{"compound": "beta-Si3N4", "space_group": "P63/m", "system": "B on Si's site, charge -1", "method": "r²SCAN", "Bader charge of N (mean over 4 atoms 1.6 Å from the defect's centre) [e]": -2.26, "Bader charge of Si (mean over 2 atoms 2.8 Å from the defect's centre) [e]": 3.08, "Bader charge of Si (mean over 2 atoms 2.9 Å from the defect's centre) [e]": 3.07, "Bader charge of Si (mean over 4 atoms 3.0 Å from the defect's centre) [e]": 3.07, "Bader charge of N (one atom 3.2 Å from the defect's centre) [e]": -2.31, "Bader charge of N (one atom 3.3 Å from the defect's centre) [e]": -2.32}